DFT (r2SCAN) run on hexagonal Co8Ir15Zn9 (space group P-6m2) finished: total magnetic moment per atom = 0.00 μB/atom
DFT (r2SCAN) run on orthorhombic Zr3N2 (space group Fddd) finished: density = 6.85 g/cc, decomposition energy (negative if stable) = 8 meV atom⁻¹, cohesive energy Ec = 6.93 eV/atom, D(EF) = 0.37 per eV per atom
hybrid DFT (HSE06) run on GeO2 (space group I-43m) finished: theoretical direct gap Eg^dir = 5.87 eV, theoretical band gap in the presence of spin-orbit coupling = 5.83 eV, density = 2.81 g/cc, decomposition energy (negative if stable) = 26 meV atom⁻¹; vs lab value: GeO2 (phase not stated): density = 4.25 g/cm³; GeO2 (rutile, P42/mnm): band gap = 4.6 eV
mBJ run on antifluorite Li2Te finished: theoretical offset of the smallest direct gap above Eg from the modified Becke–Johnson (mBJ) potential = 0.88 eV
DFT (PBEsol) run on triclinic BaBiO3 (space group P-1) finished: shear modulus = 27 GPa, Young's modulus of elasticity = 71 GPa
DFT (r2SCAN) run on monoclinic Rb15Sc7Ir8O30 (space group C2/m), (201)-oriented surface (remark: may be polar) finished: specific surface energy = 0.78 J/m2
DFT (r2SCAN) run on orthorhombic Gd2WO6 (space group P212121) (remark: the magnetic order is undecided) finished: maximum local moment m_max = 6.87 Bohr magnetons, net magnetization = 0.00 T, ferromagnetic stabilization energy relative to the lowest competing magnetic order = -1 meV per magnetic atom
DFT (r2SCAN) run on Zr3AlO (space group Cmcm), (130) surface finished: work function φ = 3.78 eV
DFT (r2SCAN) run on orthorhombic KInO2 (space group Pbca) finished: shear modulus = 23 GPa, Young's modulus of elasticity = 57 GPa
DFT (r2SCAN) run on Nb2Mo2Co3NiSi4 (space group P1) finished: density = 8.06 g/cc, decomposition energy (negative if stable) = 37 meV atom⁻¹, cohesive energy Ec = 5.68 eV/atom, D(EF) = 0.61 per eV per atom
DFT (r2SCAN) run on rhombohedral Ti4Ge2N3 (space group R-3m) finished: total magnetic moment per atom = 0.00 μB/atom
DFT (r2SCAN) run on LuFe4P2 (space group P42/mnm) finished: heat of formation = -0.62 eV/atom
DFT (r2SCAN) run on SmCoGe2 (space group Cmcm) (remark: 4f moments left out; the magnetic order is undecided) finished: maximum local moment m_max = 0.87 Bohr magnetons, net magnetization = 0.12 T, Fermi-level spin polarization magnitude = 7 %, ferromagnetic stabilization energy relative to the lowest competing magnetic order = 0.0 meV per magnetic atom
DFT (r2SCAN) run on triclinic TaMo5HTe8 (space group P-1) finished: heat of formation = -0.30 eV/atom
r²SCAN+U run on rhombohedral TlCu31O48 (space group R3) finished: heat of formation = -0.48 eV/atom
r²SCAN+U run on triclinic LaAg8Mn7F48 (space group P1) finished: mean atomic volume = 13.2 A^3/atom